Compound & Space group & Case & Functional & Remark & Result \\
\hline
Ba2EuCaMg2 & I4/mmm & - & HSE & not the ground state & total magnetic moment per atom 1.3 μ_B/atom \\
Al$_2$Ga$_3$InP$_6$ & P3m1, trigonal & - & r2SCAN+D4 & doubtful: it includes the strain energy of another functional's geometry & formation energy -0.5 eV atom⁻¹ \\
Rh$_4$SrBaGe$_2$As$_2$ & Amm2, orthorhombic & - & DFT-LDA & doubtful: it includes the strain energy of another functional's geometry & mixing energy relative to BaRh$_2$GeAs and SrRh$_2$GeAs in the I4mm structure 15.85 meV atom⁻¹ \\
BaHBrCl & Pm, monoclinic & - & N12 & - & static dielectric constant 9 \\
Pt$_2$NbMg & P4/mmm, tetragonal & - & HSEsol & - & atomic volume 15 Å³ per atom \\
BiTlF6 & R-3 & +2.4% biaxial strain in the (10-10) plane & DFT-LDA & - & theoretical direct gap E$_g$,dir 2.805 eV \\
NaScOsH6 & F-43m & - & GGA-PBEsol & - & lowest ω$_{opt}$(Γ) (< 0 if imaginary) 173.2 1/cm; average high-frequency dielectric constant 6.445; static refractive index n(0) averaged over directions 2.539; Δn (n$_e$ − n$_o$) 0.000 \\
GaRhV$_6$ & Pm$\bar{3}$, cubic & - & PET-OMat-S (machine-learned potential) & - & G$_H$ 80.18 GPa; isotropic Young's modulus in the Voigt–Reuss–Hill (VRH) scheme 210.2 GPa; C11 337.2 GPa; C12 108.9 GPa; C44 63.10 GPa; ν$_H$ 0.311 \\
CoCu$_2$SiSe$_4$ & I$\bar{4}$2m, tetragonal & - & r²SCAN & - & total magnetic moment per atom 0.0 μ_B/atom \\
NiRhCo8 & P4/m & - & HSE & doubtful: the cells may be in different spin or electronic states, so their differences needn't come from the stated change & atomic volume 12 Å³ per atom \\
pyrite-type magnesium peroxide & - & -0.5% biaxial strain parallel to (001) & r²SCAN & - & static dielectric constant 6 \\
fluorosulfonyl azide & Cc, monoclinic & at 1 GPa & rVV10 & - & theoretical direct gap E$_g$,dir 4.232 eV \\
IrNaS$_2$ & P$\bar{3}$m1, trigonal & - & GGA-PBEsol & doubtful & static dielectric constant 12 \\
CaHgBr2 & R-3m & - & DFT-LDA & without LO-TO splitting & maximum zone-center phonon frequency (no LO-TO splitting) 246 1/cm \\
ReVS3Te & P3m1, #156 & - & r2SCAN+D3(BJ) & - & formation energy -0.6 eV atom⁻¹ \\
AlAuNb & I4mm, tetragonal & - & HSE & doubtful: it includes the strain energy of another functional's geometry & formation energy -0.3 eV atom⁻¹ \\
GaNa$_4$I$_2$Cl$_3$ & Cm, monoclinic & - & r²SCAN & - & average high-frequency dielectric constant 3.282; static refractive index n(0) averaged over directions 1.812 \\
CaSr$_2$Ba$_3$F$_6$ & C2/m, monoclinic & - & r²SCAN & - & formation energy -3.1 eV atom⁻¹ \\
RhLaAs & P6$_3$/mmc, hexagonal & - & r²SCAN & - & formation energy -1.3 eV atom⁻¹ \\
Rb$_2$AsF$_5$ & I4mm, tetragonal & at the lattice parameters of Cs$_2$AsF$_5$ & HSE & - & theoretical band gap 6.1 eV \\
MgSnP2 & I-42d & +3.6% uniaxial strain along [110] & r2SCAN+D3(BJ)-ATM & - & E$_{strain}$ 7.072 meV atom⁻¹; tension-positive uniaxial stress 2.512 GPa \\
Li3SbSe4 & P-43m & - & HSE & - & formation energy -0.8 eV atom⁻¹ \\
Zn$_2$NaRbP$_2$ & P$\bar{3}$m1, trigonal & - & GGA-PBEsol & - & B$_0$ 42 GPa \\
YPt3P & P4mm & - & WC & - & DOS near E$_F$ (about ±0.4 eV) 0.488 states/eV per atom \\
Al$_6$CuRu & Fm$\bar{3}$m, cubic & - & LDA (VWN) & doubtful & DOS near E$_F$ (about ±0.2 eV) 0.426 states/eV per atom \\
InMnAgTe$_3$ & P1, triclinic & - & r2SCANh & - & theoretical band gap 1.4 eV \\
Co$_2$RuScC & P4/mmm, tetragonal & -1% biaxial strain parallel to (001) & HSE & - & total magnetic moment per atom 0.5 μ_B/atom \\
WTiNaKN$_4$ & I$\bar{4}$, tetragonal & - & r2SCAN-L & - & harmonic average of the effective mass of holes over crystal directions 1.390 m_e \\
Al$_3$AgY$_4$ & Pmmm, orthorhombic & - & GGA-PBEsol & - & DOS near E$_F$ (about ±0.2 eV) 0.652 states/eV per atom; G$_H$ 34.72 GPa; isotropic Young's modulus in the Voigt–Reuss–Hill (VRH) scheme 89.28 GPa; ν$_H$ 0.286; polycrystalline longitudinal elastic wave velocity v$_l$ 4.840 km s⁻¹; transverse wave speed c$_T$ in a polycrystalline solid 2.651 km s⁻¹ \\
TaAuZn4 & P6/mmm & - & SevenNet-0 (machine-learned potential) & without LO-TO splitting & maximum zone-center phonon frequency (no LO-TO splitting) 229 1/cm \\
Zn$_3$Hg$_2$S$_3$Te$_2$ & R3m, rhombohedral & at the lattice parameters of Cd$_2$Zn$_3$S$_3$Te$_2$ & r²SCAN & without LO-TO splitting & maximum zone-center phonon frequency (no LO-TO splitting) 325 1/cm \\
K2NaLiSSe & Pmm2 & +0.5% biaxial strain in the (100) plane & r²SCAN & - & static dielectric constant 10 \\